First-principles data

formula	space group	case	theory	remark	CBM depth below vacuum [eV]
Ba2CaRuO6	Fm-3m, cubic	(110) face, 5.9 Å film	PBEsol	not the ground state	3.5
SnPo	F-43m	(110) surface, 7.6 Å film	HSE06	-	3.9
Pt3Se4Te2	Cm, monoclinic	two-dimensional (2D) nanosheet, 2 layers	r2SCAN+D3(BJ)	doubtful	4.2
anticotunnite Cs2S	-	(001) face, 15.4 Å film	HSE06	-	0.8
Na4OI2	I4/mmm, tetragonal	(100) face, 9.3 Å film	r2SCAN	-	1.9
ordered Ga0.75Al0.25N	R3m, rhombohedral	(11-20) face, 7.9 Å film	HSE06	-	3.4
In3P2Sb	Cmc2_1, orthorhombic	(110) face, 4.2 Å film	HISS+SOC	-	3.3
Hf3N4	R-3m, rhombohedral	(11-20) face, 8.5 Å film	HSE03	-	2.2
CaHgI2	R-3m, rhombohedral	(11-20) face, 11.0 Å film	HSEsol	-	2.2
BaZn2Sb2	P-3m1, trigonal	(11-20) face, 6.8 Å film	optB88-vdW	-	2.7
La2SnO5	Pbam, orthorhombic	(100) face, 9.8 Å film	optB86b-vdW	-	3.7
BaCdOS	-	(11-20)-oriented film, about 8 Å thick (on the ordered crystal's own axes)	HSE06	-	2.0
ordered Hg0.5Zn0.5O	R-3m, rhombohedral	(11-20) face, 8.0 Å film	r2SCAN	-	4.2
SrAu2SnSe4	I222	(010) surface, 19.7 Å film	PBEsol	-	4.3
SbGaSe2Te	-	sheet	r2SCAN	doubtful	4.9
Cs5AgBr4	I4/mmm, tetragonal	(110) face, 14.5 Å film	TM	-	1.7
ordered WS1.5Se0.5	P2_1/m, monoclinic	two-dimensional (2D) nanosheet, 1 layer	vdW-DF-cx	doubtful	4.0
HgZn2O3	Fdd2, orthorhombic	(010) face, 10.2 Å film	r2SCAN	-	5.0
AgBSe2	I-42d, tetragonal	(110) face, 4.0 Å film	TM	-	3.7
CaTlI3	P2_1/m, monoclinic	two-dimensional (2D) nanosheet, 3 layers	SOGGA	-	2.8
MgCuAs	P3m1	(11-20) surface, 4.1 Å film	PBEsol	-	4.1
Pb2HgO2Cl2	C2/m, monoclinic	two-dimensional (2D) nanosheet, 1 layer	TPSS	-	3.0
Cd2HgZn2S5	Cm	(010) surface, 7.9 Å film	PBEsol	-	4.3
ordered Cd0.2Zn0.8O	I-4, tetragonal	(100) face, 11.0 Å film	HSE03	-	4.7
ordered Al0.5Ga0.5N	P3m1, trigonal	(11-20) face, 7.9 Å film	PBEsol	-	3.6
BiSF	P6_3mc, hexagonal	(11-20) face, 4.0 Å film	N12	-	3.1
SrCuO6I	P312, trigonal	(11-20) face, 5.1 Å film	r2SCAN+D4	-	5.5
tetragonal CsAgCl2	-	(100) face, 9.9 Å film	MGGAC	-	2.4
CaYAgS3	P2_1/m, monoclinic	(010) face, 7.8 Å film	PBEsol	-	3.4
SiAs2	-	neutral Si vacancy (V_Si) (site 2 of 2) in a sheet, 48-atom cell	HISS	-	4.8
NiS2	P2_1/c, monoclinic	two-dimensional (2D) nanosheet, 2 layers	HSE06	-	4.0
Hf2SnS5Se	-	substitutional Zr on the Hf site (Zr_Hf) (next to 6 S) in a sheet, 1 in 6	HSEsol	-	5.4